When a Ga atom (bonded to 4 O; 3.00 Å from the defect) at interstitial H (charge -1; as a hydroxyl; nearest metals Zn at 2.4 Å, In at 2.7 Å, Ga at 3.0 Å, Zn at 3.4 Å and Zn at 4.0 Å) in reduced-density amorphous InGaZnO<sub>4</sub> (ρ = 4.75 g cm⁻³) is calculated with r²SCAN (remark: such values missed their lab check; a learned potential made the glass; metals trap two of the electrons, and in HSE06 such forms are almost never as stable as charge +1; includes a lasting rearrangement of the glass), the ⁷¹Ga quadrupolar coupling constant C_Q is -22.7 MHz and the η (EFG) is 0.65.